First-principles data

At the PBEsol on rescaled r2SCAN geometries level, a free-standing 1.22 nm thick (11-20) film of elemental ruthenium in P63/mmc (9 ML thick) (remark: functionals differ widely on its moments) shows a Fermi-level DOS per atom of 1.12 states/(eV atom).
At the DFT (r2SCAN) level, a free-standing 1.78 nm thick (110) film of molybdenum in Im-3m (8 ML thick) shows a Fermi-level DOS per atom of 0.672 states/(eV atom).
At the LDA on PBEsol geometries level, randomly placed Al atoms on Ta sites in tantalum(III) nitride in P-6m2 (5.9 defects per 100 lattice sites, i.e. 12% of the Ta sublattice) shows a Fermi-level DOS per atom of 0.27 states/(eV atom).
At the PBEsol + non-self-consistent spin-orbit coupling on rescaled r2SCAN geometries level, a free-standing 0.96 nm thick (100) film of iridium in Fm-3m (5 ML thick) shows a Fermi-level DOS per atom of 0.947 states/(eV atom).
According to RPBE on rescaled r2SCAN geometries, a free-standing 1.2 nm diameter [110] nanowire of PtAl in P213 (54 atoms per unit cell, composition Al27Pt27) has a Fermi-level DOS per atom of 0.396 states/(eV atom).
According to PBEsol + non-self-consistent spin-orbit coupling on rescaled r2SCAN geometries, a free-standing 4.97 nm thick (0001) film of tungsten monocarbide in P-6m2 (atomic layers: 35, termination: W on both faces) has a Fermi-level DOS per atom of 0.168 states/(eV atom).
According to RPBE on rescaled r2SCAN geometries, a free-standing 0.67 nm thick (112) film of tantalum monoarsenide in I41md (asymmetric slab of 6 atomic layers, Ta-terminated top surface) (remark: functionals differ widely on its moments) has a Fermi-level DOS per atom of 0.669 states/(eV atom).
According to LDA on PBEsol geometries, W65C35 in the amorphous state (generated by melt quenching) (remark: some light atoms bonded to each other; a learned potential made the glass) has a g(EF) of 0.47 states/(eV atom).
According to LDA on PBEsol geometries, randomly placed P atoms on W sites in wolfram in Im-3m (12.0 defects per 100 lattice sites) has a Fermi-level DOS per atom of 0.50 states/(eV atom).
According to DFT (r2SCAN), a free-standing 1.21 nm diameter [100] nanowire of titanium disilicide in Fddd (a shortest and c longest, Ti13Si26 per period, 39 atoms in total) (remark: partly reconstructed from the ideal cut) has a Fermi-level DOS per atom of 0.457 states/(eV atom).
At the RPBE on rescaled r2SCAN geometries level, a free-standing 0.49 nm diameter [111] nanowire of Nb in Im-3m (3 atoms per repeat) (remark: functionals differ widely on its moments) shows a Fermi-level DOS per atom of 2.07 states/(eV atom).
According to DFT (PBEsol), randomly placed Co vacancies in cobalt disilicide in Fm-3m (5.8 defects per 100 lattice sites, i.e. 17% of the Co sublattice) has a Fermi-level DOS per atom of 0.30 states/(eV atom).
According to RPBE on rescaled r2SCAN geometries, a free-standing 1.33 nm diameter [111] nanowire of IrAl in Pm-3m (54 atoms per repeat, as Al27Ir27) (remark: functionals differ widely on its moments; its moments gain little, and may vanish with more k-points) has a Fermi-level DOS per atom of 0.661 states/(eV atom).
According to PBEsol on rescaled r2SCAN geometries, a free-standing 0.62 nm thick (111) film of copper in Fm-3m (3 atomic layers thick, top surface covered by an ordered chlorine overlayer at 9 atoms nm⁻²) has a density of states at the Fermi energy per conductor atom of 0.332 states/(eV atom).
At the r2SCAN on PBEsol geometries level, Ir80N20 in the amorphous state (generated by melt quenching) (remark: some light atoms bonded to each other; a learned potential made the glass) shows a g(EF) of 0.83 states/(eV atom).
According to LDA on PBEsol geometries, antisite disorder in nickel monoaluminide in Pm-3m (degree of long-range order η = 0.75, 1 for perfect order, 0 for a random alloy) has a Fermi-level DOS per atom of 0.41 states/(eV atom) and a ΔE per atom with respect to the ideal crystal of 0.140 eV/atom.